Y3Fe2Ge7 in P2/m, neutral Fe interstitial, 24-atom cell, from the pure elements; r²SCAN; defect formation energy: 1.81 eV
TaNb7As3P5 in C2, neutral P vacancy (site 1 of 3), 32-atom cell, from the pure elements; PBEsol; defect formation energy: 4.73 eV
LaIrRhSb2 in P4/nmm, neutral Sb vacancy (5-fold site), 30-atom cell, from the pure elements; PBEsol; defect formation energy: 4.14 eV
Ba4GaO in Pmn21, neutral Ba vacancy (13-fold site), 24-atom cell, from the pure elements; r²SCAN (remark: doubtful: a label or description may not fit the structure that was computed); defect formation energy: 0.57 eV
K2Li2HfSe4 in C2/m, neutral Li vacancy, 27-atom cell, from the pure elements; mBEEF (remark: doubtful: it includes the strain energy of another functional's geometry); defect formation energy: 3.19 eV
CdHg4Se3Te2 in Cm, neutral Hg vacancy (site 1 of 4), 30-atom cell, from the pure elements; MS0 (remark: doubtful: it includes the strain energy of another functional's geometry); defect formation energy: 2.01 eV
Pd2SeS3 in Pc, neutral Pd vacancy (site 2 of 2), 24-atom cell, from the pure elements; rVV10; defect formation energy: 1.47 eV
Hf3S2SeTe3 in Cm, neutral Hf vacancy (next to 3 S, 2 Se and 1 Te), 27-atom cell, from the pure elements; MS0 (remark: doubtful: it includes the strain energy of another functional's geometry); defect formation energy: 4.87 eV